{"formula": "α-cristobalite SiO2(101) with 4.9 single silanols per nm²", "case": "surface O atom (bonded to H and Si, and to Hf of the adsorbate; level with the adsorbate-free surface's top heavy atom) beside the adsorbed product of the step O-HfI3* + NH3 → O-HfI2(NH2)* + HI (earlier: HfI4 binds at O-H and loses I as HI), coverage 0.61 per nm²", "xc": "r2SCAN+rVV10", "remark": "the product may have lower forms", "length of the O–H bond [Å]": 0.97, "length of the O–Si bond [Å]": 1.67, "distance from surface O to the bonded Hf atom of the adsorbate [Å]": 2.38}
{"formula": "hydroxylated α-Al2O3(0001) slab carrying 15.3 bridging OH groups per square nanometer of surface", "case": "surface O atom (bonded to H and 2 Al, and to Al of the adsorbate; donating 2 H bonds to O; 0.1 Å above the adsorbate-free surface's top heavy atom) beside intact adsorbed AlHMe2, coverage 0.73 per nm²", "xc": "r2SCAN+rVV10", "length of the O–H bond [Å]": 0.99, "shortest O–Al bond length [Å]": 1.90, "O-Al bond length (max) [Å]": 2.16, "distance from surface O to the bonded Al atom of the adsorbate [Å]": 1.90, "H···O length of the shortest donated hydrogen bond [Å]": 2.02}
{"formula": "H-capped Si(111) with H bonded 1:1 to the top-layer Si atoms", "case": "O atom (in OH; bonded to H, and to Si of the surface; one of 2 alike) of reacted H2O2 (split into 2 × OH (on Si)), coverage 0.87 per nm²", "xc": "r2SCAN+rVV10", "remark": "other products may be lower", "length of the O–H bond [Å]": 0.96, "d(O–Si_surf) [Å]": 1.66, "vertical offset Δz from the highest non-H atom of the pre-adsorption surface [Å]": 1.8}
{"formula": "a-InGaZnO4 (6.9 OH/nm²)", "case": "surface O atom (bonded to H and 2 Zn, and to Al of the adsorbate; donating an H bond to O; 1.3 Å below the adsorbate-free surface's top heavy atom) beside reacted AlEt3 (split into C4H10Al (on O) and C2H5 (on Ga)), coverage 0.86 per nm²", "xc": "r2SCAN+rVV10", "remark": "one small patch, and a learned potential made the glass; the surface is metastable, as it has a lower form; other products may be lower", "length of the O–H bond [Å]": 1.00, "shortest O–Zn bond length [Å]": 2.07, "O-Zn bond length (max) [Å]": 2.11, "distance from surface O to the bonded Al atom of the adsorbate [Å]": 1.83, "donated H-bond length (H···O) [Å]": 1.61}
{"formula": "pristine monoclinic HfO2(001)", "case": "surface O atom (bonded to H and 2 Hf; 0.1 Å above the adsorbate-free surface's top heavy atom) beside reacted EtSH (split into C2H5S (on Hf) and H (on O)), coverage 0.95 per nm²", "xc": "r2SCAN+rVV10", "remark": "the surface is metastable, as it has a lower form; other products may be lower", "length of the O–H bond [Å]": 0.97, "shortest O–Hf bond length [Å]": 2.05, "O-Hf bond length (max) [Å]": 2.42}
{"formula": "(2×2)-O/Ru(0001) (0.25 ML, hcp hollow)", "case": "O atom (bonded to H and C, and to Ru of the surface; donating an H bond to O) of intact adsorbed MeOH, coverage 0.99 per nm²", "xc": "r2SCAN+rVV10", "length of the O–H bond [Å]": 0.97, "length of the O–C bond [Å]": 1.44, "d(O–Ru_surf) [Å]": 2.22, "donated H-bond length (H···O) [Å]": 2.17, "vertical offset Δz from the highest non-H atom of the pre-adsorption surface [Å]": 1.0}
{"formula": "bare AlN(10-10) surface", "case": "O atom (bonded to H and C, and to Al of the surface) of intact adsorbed MeOH, coverage 1.08 per nm²", "xc": "r2SCAN+rVV10", "remark": "at best metastable, as a reacted form is lower", "length of the O–H bond [Å]": 0.97, "length of the O–C bond [Å]": 1.45, "d(O–Al_surf) [Å]": 1.90, "vertical offset Δz from the highest non-H atom of the pre-adsorption surface [Å]": 1.8}